We ran GGA-PBEsol on O substituting for S (5-fold site) in Sc3S4 (space group P-1, triclinic) (on 1 of 16 sublattice sites) and found that its density of states within about 0.4 eV of the Fermi level is 0.287 states/eV per atom. We ran HSE on NbTaC (space group P3m1, trigonal) and found that its density of states within about 0.4 eV of the Fermi level is 0.191 states/eV per atom. We ran HSE on Al7Ti6 (space group R-3m, rhombohedral) and found that its density of states within about 0.4 eV of the Fermi level is 0.374 states/eV per atom. We ran HSE on the neutral Sr vacancy in Ir5Sr2Ge4 (space group Fmmm, orthorhombic) (33-atom supercell) and found that its density of states within about 0.4 eV of the Fermi level is 0.261 states/eV per atom. When Nb substituting for Ta in TaB (space group Cmcm) (12.5% Nb) is calculated with HSE, the density of states within about 0.4 eV of the Fermi level is 0.176 states/eV per atom. When a neutral native Al interstitial in Al3NiIr2Y3 (space group P31m, trigonal) (27-atom supercell) is calculated with HSE, the density of states within about 0.4 eV of the Fermi level is 0.409 states/eV per atom. When the neutral C vacancy (site 4 of 6) in TiSi4TaC6 (space group P3m1, trigonal) (48-atom supercell) is calculated with r²SCAN, the density of states within about 0.4 eV of the Fermi level is 0.205 states/eV per atom. We ran HISS on a neutral Al vacancy (site 1 of 2) in In2Al2N3P (space group P3m1) (32-atom cell) and found that its density of states within about 0.4 eV of the Fermi level is 0.145 states/eV per atom. When BiIn7Au4 (space group P-43m, cubic) is calculated with HSE, the density of states within about 0.4 eV of the Fermi level is 0.303 states/eV per atom. When K2NiF4-type distrontium ruthenate is calculated with MS-B86bl, the density of states within about 0.4 eV of the Fermi level is 0.465 states/eV per atom. When the neutral Ni vacancy (site 2 of 3) in Ni3Sb (space group I4/mmm, tetragonal) (32-atom supercell) is calculated with r²SCAN, the density of states within about 0.4 eV of the Fermi level is 0.751 states/eV per atom. When GaIr2 (space group P2/m, monoclinic) is calculated with SOGGA, the density of states within about 0.4 eV of the Fermi level is 0.586 states/eV per atom. When the neutral C vacancy (site 2 of 3) in Al2Nb2Ti3C3 (space group R3m, rhombohedral) (40-atom supercell) is calculated with mTASK, the density of states within about 0.4 eV of the Fermi level is 0.350 states/eV per atom. When a two-dimensional crystal of Cu2Sb2Se5 is calculated with vdW-DF, the density of states within about 0.4 eV of the Fermi level is 0.560 states/eV per atom. We ran optB88-vdW on Co substituting for Ni in Ga5Ni (space group I4/mcm, tetragonal) (on 1 of 4 sublattice sites) (remark: doubtful) and found that its density of states within about 0.4 eV of the Fermi level is 0.317 states/eV per atom. We ran GGA-PBEsol on a neutral native O interstitial in AlWBa2O6 (space group I4/mmm, tetragonal) (30-atom supercell) (remark: doubtful: this method may have relaxed the cell to another structure than the given one) and found that its density of states within about 0.4 eV of the Fermi level is 0.284 states/eV per atom. When the neutral Nb vacancy in A15 BiNb3 (32-atom supercell) is calculated with GGA-PBEsol, the density of states within about 0.4 eV of the Fermi level is 0.708 states/eV per atom. When ZnPtIrMg (space group F-43m, cubic) is calculated with r²SCAN, the density of states within about 0.4 eV of the Fermi level is 0.275 states/eV per atom. We ran GGA-PBEsol on Bi2Pd4Sr (space group P4_2/mnm, tetragonal) and found that its density of states within about 0.4 eV of the Fermi level is 0.535 states/eV per atom, its shear modulus (Hill average) is 28.79 GPa, its Young's modulus (Hill average) is 78.71 GPa, its elastic constant C11 is 109.6 GPa, its elastic constant C12 is 83.61 GPa and its elastic constant C13 is 90.23 GPa. When the neutral Ag vacancy (site 2 of 6) in Sn3CuAg11Sb (space group Pmm2, orthorhombic) (32-atom supercell) is calculated with r²SCAN, the density of states within about 0.4 eV of the Fermi level is 0.265 states/eV per atom. When Bi substituting for Sn in SnSbAs2 (space group R3m, rhombohedral) (25% Bi doping) is calculated with rVV10, the density of states within about 0.4 eV of the Fermi level is 0.418 states/eV per atom. We ran GGA-PBEsol on the neutral Zn vacancy (site 2 of 2) in GaZn2Rh4Ti (space group P4/mmm, tetragonal) (32-atom supercell) and found that its density of states within about 0.4 eV of the Fermi level is 0.322 states/eV per atom. We ran HSE on Zn4Ni2Cu2SiGe (space group P2/m, monoclinic) and found that its density of states within about 0.4 eV of the Fermi level is 0.206 states/eV per atom and its energy of mixing from CuNiZn2Ge and CuNiZn2Si in the P2/m structure is -1.271 meV/atom. We ran HSE on Cd substituting for Ga in GaPtSc (space group P31m, trigonal) (on 1 of 9 sublattice sites) and found that its density of states within about 0.4 eV of the Fermi level is 0.465 states/eV per atom. We ran vdW-DF-cx on a neutral In-on-Ag antisite defect (site 3 of 10) in SnIn3Ag10Sb2 (space group Pm, monoclinic) (32-atom supercell) and found that its density of states within about 0.4 eV of the Fermi level is 0.326 states/eV per atom. When ScTe (space group P63/mmc) is calculated with HISS, the density of states within about 0.4 eV of the Fermi level is 0.466 states/eV per atom. We ran GGA-PBEsol on a neutral Co-on-Nb antisite defect in CuCo4Nb (space group F-43m, cubic) (24-atom supercell) and found that its density of states within about 0.4 eV of the Fermi level is 1.308 states/eV per atom, its spin polarisation near the Fermi level is -47.16 %, its net spin moment of the cell is 18.2 μB and its largest spin moment on one atom is 1.944 μB. We ran GGA-PBEsol on MnCo2Pd3Ni9 (space group Cm) and found that its density of states within about 0.4 eV of the Fermi level is 1.403 states/eV per atom, its spin polarisation near the Fermi level is -45.78 %, its largest spin moment on one atom is 3.003 μB and its energy of mixing from CoPdNi3 and MnPdNi3 in the R3m structure is -8.551 meV/atom. When the neutral O vacancy (2-fold site) in EuSeO3Cl (space group Pnma, orthorhombic) (24-atom supercell) is calculated with HSE, the density of states within about 0.4 eV of the Fermi level is 0.233 states/eV per atom, the spin polarisation near the Fermi level is 99.22 %, the net spin moment of the cell is 26 μB and the largest spin moment on one atom is 6.369 μB. We ran DFT-LDA on the neutral In vacancy in Bi2InSr (space group P4/mmm, tetragonal) (32-atom supercell) and found that its density of states within about 0.4 eV of the Fermi level is 0.498 states/eV per atom. We ran HSE12s on Au substituting for Zn (next to 4 Ag and 8 Zn) in Ag4Zn5 (space group I4/mmm) (1 in 15) (remark: doubtful) and found that its density of states within about 0.4 eV of the Fermi level is 0.226 states/eV per atom. We ran GGA-PBEsol on P substituting for N (site 6 of 7) in Mo6Nb2CN7 (space group P3m1, trigonal) (3.57% P doping) (remark: doubtful: the cells may differ in a second way, such as a distortion that only some of them made, so their differences needn't come from the stated change) and found that its density of states within about 0.4 eV of the Fermi level is 0.324 states/eV per atom.